Computed values

Compound  Space group  measured  Functional  Result
RbScVCl6  P-31c  -  r2SCAN+U+rVV10 shifted to the HSE06 gap  n(0) 1.70; electronic dielectric constant 2.89; 589 nm refractive index 1.73; optical birefringence (λ → ∞) 0.028; optical anisotropy Δn (589 nm) 0.038; Abbe coefficient 27
Na6FeCl8  Fm-3m  -  r2SCAN+U shifted to the HSE06 gap  n(0) 1.61; electronic dielectric constant 2.60; 589 nm refractive index 1.63; Abbe coefficient 45; direct-transition absorption onset at α = 1 × 10⁴ cm⁻¹ 5.40 eV; calculated excess of the optical onset over the energy gap 1.45 eV
C15H16N2S  P-1  -  r2SCAN+rVV10 shifted to the HSE06 gap  n(0) 1.81; electronic dielectric constant 3.29; 589 nm refractive index 1.87; optical birefringence (λ → ∞) 0.306; optical anisotropy Δn (589 nm) 0.353; Abbe coefficient 19
GeSbCl  P2/m  -  r2SCAN+rVV10 shifted to the HSE06 gap  n(0) 2.83; electronic dielectric constant 8.01; 589 nm refractive index 3.50; optical birefringence (λ → ∞) 0.640; optical anisotropy Δn (589 nm) 1.430; direct-transition absorption onset at α = 1 × 10⁴ cm⁻¹ 1.47 eV
OsOF5  Pnma  -  r2SCAN+rVV10 shifted to the HSE06 gap  n(0) 1.89; electronic dielectric constant 3.56; 589 nm refractive index 1.96; optical birefringence (λ → ∞) 0.173; optical anisotropy Δn (589 nm) 0.187; Abbe coefficient 14
Sr3HoRhO6  R-3c  -  r2SCAN shifted to the HSE06 gap  n(0) 2.03; electronic dielectric constant 4.13; 589 nm refractive index 2.08; optical birefringence (λ → ∞) 0.113; optical anisotropy Δn (589 nm) 0.126; Abbe coefficient 30
RbNaPdF6  P312  -  r2SCAN shifted to the HSE06 gap  n(0) 1.51; electronic dielectric constant 2.28; 589 nm refractive index 1.53; optical birefringence (λ → ∞) 0.010; optical anisotropy Δn (589 nm) 0.011; Abbe coefficient 34
Ba3SrPtBi2  Immm  -  r2SCAN shifted to the HSE06 gap+SOC  n(0) 3.76; electronic dielectric constant 14.2; 589 nm refractive index 3.14; optical birefringence (λ → ∞) 0.438; optical anisotropy Δn (589 nm) 0.559; direct-transition absorption onset at α = 1 × 10⁴ cm⁻¹ 0.75 eV
LiTlCdO3  P21/m  -  r2SCAN shifted to the HSE06 gap  n(0) 2.28; electronic dielectric constant 5.21; 589 nm refractive index 2.53; optical birefringence (λ → ∞) 0.044; optical anisotropy Δn (589 nm) 0.226; direct-transition absorption onset at α = 1 × 10⁴ cm⁻¹ 2.06 eV
Hg3(AsO4)2  P21/c  -  r2SCAN shifted to the HSE06 gap  n(0) 1.98; electronic dielectric constant 3.90; 589 nm refractive index 2.04; optical birefringence (λ → ∞) 0.065; optical anisotropy Δn (589 nm) 0.071; Abbe coefficient 20
Ba4Sn3MoO12  I4/mmm  -  r2SCAN+U shifted to the HSE06 gap  n(0) 2.09; electronic dielectric constant 4.37; 589 nm refractive index 2.15; optical birefringence (λ → ∞) 0.037; optical anisotropy Δn (589 nm) 0.047; direct-transition absorption onset at α = 1 × 10⁴ cm⁻¹ 3.41 eV
RbAu(SeO4)2  P-1  -  r2SCAN shifted to the HSE06 gap  n(0) 1.86; electronic dielectric constant 3.45; 589 nm refractive index 1.91; optical birefringence (λ → ∞) 0.261; optical anisotropy Δn (589 nm) 0.314; Abbe coefficient 21
Na3Pa3UN8  R-3m  -  r2SCAN shifted to the HSE06 gap  n(0) 2.40; electronic dielectric constant 5.75; 589 nm refractive index 2.51; optical birefringence (λ → ∞) 0.485; optical anisotropy Δn (589 nm) 0.551; Abbe coefficient 16
rhombohedral Fe3B7O13Cl  -  refractive index 1.731 (congolite, at 589 nm, along c)  r2SCAN+U shifted to the HSE06 gap  n(0) 1.74; electronic dielectric constant 3.03; 589 nm refractive index 1.76; optical birefringence (λ → ∞) 0.024; optical anisotropy Δn (589 nm) 0.025; Abbe coefficient 58
Sr3AsCl3  Pm-3m  -  r2SCAN+rVV10 shifted to the HSE06 gap  n(0) 2.00; electronic dielectric constant 4.01; 589 nm refractive index 2.19; direct-transition absorption onset at α = 1 × 10⁴ cm⁻¹ 2.42 eV; calculated excess of the optical onset over the energy gap 0.00 eV; direct-transition absorption onset at α = 10 × 10⁴ cm⁻¹ 2.85 eV
Na2WMoO6  P21/c  -  r2SCAN+U shifted to the HSE06 gap  n(0) 2.81; electronic dielectric constant 7.91; 589 nm refractive index 2.77; optical birefringence (λ → ∞) 0.286; optical anisotropy Δn (589 nm) 0.908; direct-transition absorption onset at α = 1 × 10⁴ cm⁻¹ 1.08 eV
NaRuP2O7  C2  -  r2SCAN shifted to the HSE06 gap  n(0) 1.83; electronic dielectric constant 3.35; 589 nm refractive index 1.94; optical birefringence (λ → ∞) 0.041; optical anisotropy Δn (589 nm) 0.096; direct-transition absorption onset at α = 1 × 10⁴ cm⁻¹ 2.35 eV
Gd3ScO6  Cmc21  -  r2SCAN shifted to the HSE06 gap  n(0) 2.01; electronic dielectric constant 4.03; 589 nm refractive index 2.04; optical birefringence (λ → ∞) 0.039; optical anisotropy Δn (589 nm) 0.042; Abbe coefficient 40
double perovskite Sr2YbSbO6  -  -  r2SCAN shifted to the HSE06 gap  n(0) 1.76; electronic dielectric constant 3.10; 589 nm refractive index 1.78; optical birefringence (λ → ∞) 0.013; optical anisotropy Δn (589 nm) 0.015; Abbe coefficient 77
Li2SnGeCl6  R3  -  r2SCAN+rVV10 shifted to the HSE06 gap  n(0) 1.92; electronic dielectric constant 3.67; 589 nm refractive index 1.97; optical birefringence (λ → ∞) 0.020; optical anisotropy Δn (589 nm) 0.026; Abbe coefficient 23
Rb2HfO3  Cmcm  -  r2SCAN shifted to the HSE06 gap  n(0) 1.75; electronic dielectric constant 3.05; 589 nm refractive index 1.77; optical birefringence (λ → ∞) 0.044; optical anisotropy Δn (589 nm) 0.046; Abbe coefficient 45
ErBi2O4I  P4/mmm  -  r2SCAN shifted to the HSE06 gap  n(0) 2.41; electronic dielectric constant 5.81; 589 nm refractive index 2.55; optical birefringence (λ → ∞) 0.075; optical anisotropy Δn (589 nm) 0.094; direct-transition absorption onset at α = 1 × 10⁴ cm⁻¹ 2.75 eV
Li5FeBr8  Cmmm  -  r2SCAN+U shifted to the HSE06 gap  n(0) 1.94; electronic dielectric constant 3.77; 589 nm refractive index 2.07; optical birefringence (λ → ∞) 0.020; optical anisotropy Δn (589 nm) 0.038; direct-transition absorption onset at α = 1 × 10⁴ cm⁻¹ 2.70 eV
NaLaMgWO6  C2/m  -  r2SCAN shifted to the HSE06 gap  n(0) 2.05; electronic dielectric constant 4.19; 589 nm refractive index 2.10; optical birefringence (λ → ∞) 0.058; optical anisotropy Δn (589 nm) 0.066; Abbe coefficient 29
BaMg3GeN4  Cm  -  r2SCAN shifted to the HSE06 gap  n(0) 2.28; electronic dielectric constant 5.18; 589 nm refractive index 2.40; optical birefringence (λ → ∞) 0.017; optical anisotropy Δn (589 nm) 0.043; direct-transition absorption onset at α = 1 × 10⁴ cm⁻¹ 2.85 eV
Rb2Au2ZrTe4  C222  -  r2SCAN+rVV10 shifted to the HSE06 gap  n(0) 2.74; electronic dielectric constant 7.52; 589 nm refractive index 3.38; optical birefringence (λ → ∞) 0.048; optical anisotropy Δn (589 nm) 0.145; direct-transition absorption onset at α = 1 × 10⁴ cm⁻¹ 2.01 eV
RhSe6Cl3  R-3c  -  r2SCAN+rVV10 shifted to the HSE06 gap  n(0) 3.08; electronic dielectric constant 9.48; 589 nm refractive index 3.51; optical birefringence (λ → ∞) 0.190; optical anisotropy Δn (589 nm) 0.268; direct-transition absorption onset at α = 1 × 10⁴ cm⁻¹ 2.75 eV
Ra2Cu2NpS5  C2/m  -  r2SCAN shifted to the HSE06 gap  n(0) 2.54; electronic dielectric constant 6.43; 589 nm refractive index 2.98; optical birefringence (λ → ∞) 0.267; optical anisotropy Δn (589 nm) 0.594; direct-transition absorption onset at α = 1 × 10⁴ cm⁻¹ 1.92 eV
Os2Ge3  Pbcn  -  r2SCAN shifted to the HSE06 gap  n(0) 4.35; electronic dielectric constant 18.9; 589 nm refractive index 6.04; optical birefringence (λ → ∞) 0.166; optical anisotropy Δn (589 nm) 0.628; direct-transition absorption onset at α = 1 × 10⁴ cm⁻¹ 1.47 eV
K2InTiI6  P1  -  r2SCAN+U+rVV10 shifted to the HSE06 gap  n(0) 2.18; electronic dielectric constant 4.76; 589 nm refractive index 2.13; optical birefringence (λ → ∞) 0.092; optical anisotropy Δn (589 nm) 0.372; direct-transition absorption onset at α = 1 × 10⁴ cm⁻¹ 1.82 eV
Rb2SiTeSeS  C2/m  -  r2SCAN+rVV10 shifted to the HSE06 gap  n(0) 2.01; electronic dielectric constant 4.04; 589 nm refractive index 2.10; optical birefringence (λ → ∞) 0.201; optical anisotropy Δn (589 nm) 0.256; Abbe coefficient 16
NaBeInCl4  P21/m  -  r2SCAN+rVV10 shifted to the HSE06 gap  n(0) 1.85; electronic dielectric constant 3.41; 589 nm refractive index 1.90; optical birefringence (λ → ∞) 0.047; optical anisotropy Δn (589 nm) 0.051; Abbe coefficient 25